Computed values

Within DFT-LDA, W3SeS5 [Cm] (remark: doubtful: it includes the strain energy of another functional's geometry) is found to have a mixing enthalpy with respect to R3m WS2 and R3m WSe2 of 0.063 meV/atom.